the lanthanum magnesium tantalum nitride LaMg2TaN4 in Pmn21 was studied in r²SCAN, where its ratio of bulk to shear moduli (K/G) equals 2.63, its vl equals 5.45 km/s, its S-wave velocity VS equals 2.74 km/s, its average elastic wave velocity vm equals 3.07 km/s, its θ_Debye equals 370 K and its minimum lattice thermal conductivity κ_min equals 1.0 W m⁻¹ K⁻¹.

Ti3Mn5Ca5Sr3O24 in P1 was studied in r²SCAN+U, where its ratio of bulk to shear moduli (K/G) equals 1.74, its vl equals 8.31 km/s, its S-wave velocity VS equals 4.74 km/s, its average elastic wave velocity vm equals 5.27 km/s, its θ_Debye equals 707 K and its minimum lattice thermal conductivity κ_min equals 2.0 W m⁻¹ K⁻¹.

Within r²SCAN, the Ti-Ta-Cr compound TiTaCr4 in F-43m (remark: metallic, and in good metals electrons carry most of the heat) is found to have a ratio of bulk to shear moduli (K/G) of 2.61, a vl of 6.30 km/s, a S-wave velocity VS of 3.17 km/s, an average elastic wave velocity vm of 3.56 km/s, a θ_Debye of 446 K and a minimum lattice thermal conductivity κ_min of 1.2 W m⁻¹ K⁻¹.

the barium lanthanum magnesium telluride Ba3La3MgTe8 in R-3m was studied in r²SCAN+rVV10 (remark: metallic, and in good metals electrons carry most of the heat), where its ratio of bulk to shear moduli (K/G) equals 2.01, its vl equals 3.51 km/s, its S-wave velocity VS equals 1.92 km/s, its average elastic wave velocity vm equals 2.14 km/s, its θ_Debye equals 187 K and its minimum lattice thermal conductivity κ_min equals 0.35 W m⁻¹ K⁻¹.

Within r²SCAN, the La-Pt-Ga compound La2Pt3Ga2 in Cmcm (remark: metallic, and in good metals electrons carry most of the heat) is found to have a ratio of bulk to shear moduli (K/G) of 5.31, a vl of 3.43 km/s, a S-wave velocity VS of 1.33 km/s, an average elastic wave velocity vm of 1.51 km/s, a θ_Debye of 162 K and a minimum lattice thermal conductivity κ_min of 0.44 W m⁻¹ K⁻¹.

Within r²SCAN, the calcium arsenide CaAs3 in P-1 (remark: metallic, and in good metals electrons carry most of the heat) is found to have a ratio of bulk to shear moduli (K/G) of 1.63, a vl of 4.21 km/s, a S-wave velocity VS of 2.45 km/s, an average elastic wave velocity vm of 2.71 km/s, a θ_Debye of 282 K and a minimum lattice thermal conductivity κ_min of 0.62 W m⁻¹ K⁻¹.

Within r²SCAN, La2Au in Pnma (remark: metallic, and in good metals electrons carry most of the heat) is found to have a ratio of bulk to shear moduli (K/G) of 3.14, a vl of 2.75 km/s, a S-wave velocity VS of 1.30 km/s, an average elastic wave velocity vm of 1.46 km/s, a θ_Debye of 139 K and a minimum lattice thermal conductivity κ_min of 0.30 W m⁻¹ K⁻¹.

the barium calcium tin telluride Ba2CaSnTe4 in P2/m was studied in r²SCAN+rVV10, where its ratio of bulk to shear moduli (K/G) equals 1.78, its vl equals 3.54 km/s, its S-wave velocity VS equals 2.00 km/s, its average elastic wave velocity vm equals 2.23 km/s, its θ_Debye equals 198 K and its minimum lattice thermal conductivity κ_min equals 0.37 W m⁻¹ K⁻¹.

the vanadium zinc carbide V2ZnC in R3m was studied in r²SCAN (remark: metallic, and in good metals electrons carry most of the heat), where its ratio of bulk to shear moduli (K/G) equals 1.73, its vl equals 6.97 km/s, its S-wave velocity VS equals 3.98 km/s, its average elastic wave velocity vm equals 4.43 km/s, its θ_Debye equals 579 K and its minimum lattice thermal conductivity κ_min equals 1.6 W m⁻¹ K⁻¹.

MgB12C2 in Imma was studied in r²SCAN, where its ratio of bulk to shear moduli (K/G) equals 1.03, its vl equals 14.0 km/s, its S-wave velocity VS equals 9.13 km/s, its average elastic wave velocity vm equals 10.0 km/s, its θ_Debye equals 1540 K and its minimum lattice thermal conductivity κ_min equals 4.8 W m⁻¹ K⁻¹.

Within r²SCAN, Ca2Pd6BSb in R-3m (remark: metallic, and in good metals electrons carry most of the heat) is found to have a ratio of bulk to shear moduli (K/G) of 2.89, a vl of 4.42 km/s, a S-wave velocity VS of 2.15 km/s, an average elastic wave velocity vm of 2.42 km/s, a θ_Debye of 271 K and a minimum lattice thermal conductivity κ_min of 0.69 W m⁻¹ K⁻¹.

Within r²SCAN, the lanthanum indium silicide La2InSi2 in P4/mbm (remark: metallic, and in good metals electrons carry most of the heat) is found to have a ratio of bulk to shear moduli (K/G) of 1.69, a vl of 4.36 km/s, a S-wave velocity VS of 2.50 km/s, an average elastic wave velocity vm of 2.78 km/s, a θ_Debye of 281 K and a minimum lattice thermal conductivity κ_min of 0.60 W m⁻¹ K⁻¹.

Within r²SCAN, the zirconium iron silicide Zr3FeSi3 in C2/m (remark: metallic, and in good metals electrons carry most of the heat) is found to have a ratio of bulk to shear moduli (K/G) of 1.55, a vl of 6.83 km/s, a S-wave velocity VS of 4.02 km/s, an average elastic wave velocity vm of 4.46 km/s, a θ_Debye of 519 K and a minimum lattice thermal conductivity κ_min of 1.3 W m⁻¹ K⁻¹.

Within r²SCAN, the gallium vanadium oxide GaV3O9 in C2/c is found to have a ratio of bulk to shear moduli (K/G) of 1.45, a vl of 5.20 km/s, a S-wave velocity VS of 3.12 km/s, an average elastic wave velocity vm of 3.45 km/s, a θ_Debye of 416 K and a minimum lattice thermal conductivity κ_min of 1.0 W m⁻¹ K⁻¹.

Within r²SCAN, Na3LiMo2O8·6H2O in R3c is found to have a ratio of bulk to shear moduli (K/G) of 1.98, a vl of 4.58 km/s, a S-wave velocity VS of 2.52 km/s, an average elastic wave velocity vm of 2.80 km/s, a θ_Debye of 382 K and a minimum lattice thermal conductivity κ_min of 1.1 W m⁻¹ K⁻¹.

ErAl3(BO3)4 in R32 was studied in r²SCAN, where its ratio of bulk to shear moduli (K/G) equals 2.22, its vl equals 8.60 km/s, its S-wave velocity VS equals 4.56 km/s, its average elastic wave velocity vm equals 5.10 km/s, its θ_Debye equals 732 K and its minimum lattice thermal conductivity κ_min equals 2.3 W m⁻¹ K⁻¹.

Within r²SCAN+rVV10, C10H12CoNO7P in P-1 is found to have a ratio of bulk to shear moduli (K/G) of 2.00, a vl of 4.75 km/s, a S-wave velocity VS of 2.60 km/s, an average elastic wave velocity vm of 2.90 km/s, a θ_Debye of 417 K and a minimum lattice thermal conductivity κ_min of 1.3 W m⁻¹ K⁻¹.

Within r²SCAN, the ytterbium indium sulfide YbIn2S4 in Cccm is found to have a ratio of bulk to shear moduli (K/G) of 2.15, a vl of 3.62 km/s, a S-wave velocity VS of 1.94 km/s, an average elastic wave velocity vm of 2.17 km/s, a θ_Debye of 224 K and a minimum lattice thermal conductivity κ_min of 0.50 W m⁻¹ K⁻¹.

Within r²SCAN+rVV10, the nickel palladium selenide NiPd2Se6 in C2/m (remark: metallic, and in good metals electrons carry most of the heat) is found to have a ratio of bulk to shear moduli (K/G) of 3.34, a vl of 3.02 km/s, a S-wave velocity VS of 1.40 km/s, an average elastic wave velocity vm of 1.57 km/s, a θ_Debye of 170 K and a minimum lattice thermal conductivity κ_min of 0.43 W m⁻¹ K⁻¹.

Within r²SCAN, Nb6RhPt5 in Immm (remark: metallic, and in good metals electrons carry most of the heat) is found to have a ratio of bulk to shear moduli (K/G) of 2.05, a vl of 5.38 km/s, a S-wave velocity VS of 2.93 km/s, an average elastic wave velocity vm of 3.26 km/s, a θ_Debye of 385 K and a minimum lattice thermal conductivity κ_min of 0.98 W m⁻¹ K⁻¹.

Within r²SCAN+rVV10, BaO in P63/m is found to have a ratio of bulk to shear moduli (K/G) of 6.00, a vl of 3.33 km/s, a S-wave velocity VS of 1.23 km/s, an average elastic wave velocity vm of 1.40 km/s, a θ_Debye of 132 K and a minimum lattice thermal conductivity κ_min of 0.32 W m⁻¹ K⁻¹. Experiment gives BaO (Fm-3m) a Debye temperature of 320 K. Experiment gives BaO (rock salt, Fm-3m) a longitudinal speed of sound of 4.528 km/s (296 K, adiabatic, Hill average of single-crystal constants, ultrasonic pulse) and a transverse speed of sound of 2.473 km/s (280 K, adiabatic, Hill average of single-crystal constants, ultrasonic pulse).

the Zr-Ir-Bi compound Zr6IrBi2 in P-62m was studied in r²SCAN (remark: metallic, and in good metals electrons carry most of the heat), where its ratio of bulk to shear moduli (K/G) equals 1.91, its vl equals 4.60 km/s, its S-wave velocity VS equals 2.55 km/s, its average elastic wave velocity vm equals 2.84 km/s, its θ_Debye equals 299 K and its minimum lattice thermal conductivity κ_min equals 0.67 W m⁻¹ K⁻¹.

In2La6CN in Fm-3m was studied in r²SCAN (remark: metallic, and in good metals electrons carry most of the heat), where its ratio of bulk to shear moduli (K/G) equals 1.47, its vl equals 4.37 km/s, its S-wave velocity VS equals 2.61 km/s, its average elastic wave velocity vm equals 2.89 km/s, its θ_Debye equals 282 K and its minimum lattice thermal conductivity κ_min equals 0.58 W m⁻¹ K⁻¹.

Within r²SCAN, YPd2In5 in Immm (remark: metallic, and in good metals electrons carry most of the heat) is found to have a ratio of bulk to shear moduli (K/G) of 3.13, a vl of 3.84 km/s, a S-wave velocity VS of 1.82 km/s, an average elastic wave velocity vm of 2.05 km/s, a θ_Debye of 217 K and a minimum lattice thermal conductivity κ_min of 0.53 W m⁻¹ K⁻¹.

the Ag-Au-Sn compound AgAu4Sn in C2/m was studied in r²SCAN (remark: metallic, and in good metals electrons carry most of the heat), where its ratio of bulk to shear moduli (K/G) equals 9.38, its vl equals 2.89 km/s, its S-wave velocity VS equals 0.88 km/s, its average elastic wave velocity vm equals 1.01 km/s, its θ_Debye equals 113 K and its minimum lattice thermal conductivity κ_min equals 0.37 W m⁻¹ K⁻¹.

Within r²SCAN+U, LiBaCrF6 in P21/c is found to have a ratio of bulk to shear moduli (K/G) of 1.92, a vl of 4.02 km/s, a S-wave velocity VS of 2.23 km/s, an average elastic wave velocity vm of 2.48 km/s, a θ_Debye of 311 K and a minimum lattice thermal conductivity κ_min of 0.84 W m⁻¹ K⁻¹.

Within r²SCAN, the yttrium palladium arsenide Y5Pd2As in I4/mcm (remark: metallic, and in good metals electrons carry most of the heat) is found to have a ratio of bulk to shear moduli (K/G) of 3.39, a vl of 4.04 km/s, a S-wave velocity VS of 1.86 km/s, an average elastic wave velocity vm of 2.09 km/s, a θ_Debye of 214 K and a minimum lattice thermal conductivity κ_min of 0.51 W m⁻¹ K⁻¹.

Gd3SbO7 in Cmcm was studied in r²SCAN, where its ratio of bulk to shear moduli (K/G) equals 1.84, its vl equals 6.04 km/s, its S-wave velocity VS equals 3.39 km/s, its average elastic wave velocity vm equals 3.77 km/s, its θ_Debye equals 469 K and its minimum lattice thermal conductivity κ_min equals 1.2 W m⁻¹ K⁻¹.

the La-Rh-Pt compound LaRhPt4 in Cmmm was studied in r²SCAN (remark: metallic, and in good metals electrons carry most of the heat), where its ratio of bulk to shear moduli (K/G) equals 2.42, its vl equals 4.42 km/s, its S-wave velocity VS equals 2.28 km/s, its average elastic wave velocity vm equals 2.56 km/s, its θ_Debye equals 288 K and its minimum lattice thermal conductivity κ_min equals 0.72 W m⁻¹ K⁻¹.

the copper niobium selenide CuNbSe2 in P63mc was studied in r²SCAN, where its ratio of bulk to shear moduli (K/G) equals 2.18, its vl equals 4.97 km/s, its S-wave velocity VS equals 2.65 km/s, its average elastic wave velocity vm equals 2.96 km/s, its θ_Debye equals 331 K and its minimum lattice thermal conductivity κ_min equals 0.81 W m⁻¹ K⁻¹.

Within r²SCAN, HfZrRuRh in F-43m (remark: metallic, and in good metals electrons carry most of the heat) is found to have a ratio of bulk to shear moduli (K/G) of 4.58, a vl of 4.64 km/s, a S-wave velocity VS of 1.91 km/s, an average elastic wave velocity vm of 2.16 km/s, a θ_Debye of 249 K and a minimum lattice thermal conductivity κ_min of 0.71 W m⁻¹ K⁻¹.

Within r²SCAN, the calcium gallium germanide Ca2GaGe in P21/m (remark: metallic, and in good metals electrons carry most of the heat) is found to have a ratio of bulk to shear moduli (K/G) of 1.30, a vl of 5.12 km/s, a S-wave velocity VS of 3.15 km/s, an average elastic wave velocity vm of 3.48 km/s, a θ_Debye of 352 K and a minimum lattice thermal conductivity κ_min of 0.74 W m⁻¹ K⁻¹.